Simulation summary

With r²SCAN, we obtain for Ga₅Ni₂Y₄ (space group P2/m) a N(E_F) of 0.60 per eV per atom. Calculations on IrCo (space group P2/m) with r²SCAN yield a N(E_F) of 1.02 per eV per atom. With r²SCAN, we obtain for MnBaN₃ (space group Cmcm) a N(E_F) of 0.18 per eV per atom. Calculations on Al₃Pt₄Ca₂Ge (space group P-4m2) with r²SCAN yield a N(E_F) of 0.51 per eV per atom. With r2SCAN+rVV10, we obtain for Rb2AgCrSe4 (space group Fddd) a N(E_F) of 0.43 per eV per atom. Calculations on Ta3GeC (space group Cmcm) with r²SCAN yield a N(E_F) of 0.36 per eV per atom. With r²SCAN, we obtain for Sc₂LaP₃ (space group P-3m1) a N(E_F) of 0.10 per eV per atom. With r²SCAN, we obtain for Au₄Ba₂Ge₃Si (space group P-4m2) a N(E_F) of 0.41 per eV per atom. Calculations on SnInLa₂ (space group Amm2) with r²SCAN yield a N(E_F) of 0.52 per eV per atom. With r²SCAN, we obtain for Mo₄Nb₂Si₅ (space group Ibam) a N(E_F) of 0.59 per eV per atom. Calculations on Ca3Cu7Ga2 (space group R-3m) with r²SCAN yield a N(E_F) of 0.42 per eV per atom. With r²SCAN, we obtain for Pt₉PdSb₂ (space group P4/mmm) a N(E_F) of 0.69 per eV per atom. Calculations on PtPdCoV (space group I-4m2) with r²SCAN yield a N(E_F) of 0.51 per eV per atom. Calculations on MgSc₄ (space group I4/m) with r²SCAN yield a N(E_F) of 0.87 per eV per atom. Calculations on Ga₃NiTa₂ (space group P6₃/mmc) with r²SCAN yield a N(E_F) of 0.32 per eV per atom. With r²SCAN, we obtain for Nb₂Ti (space group I4/mmm) a N(E_F) of 1.88 per eV per atom.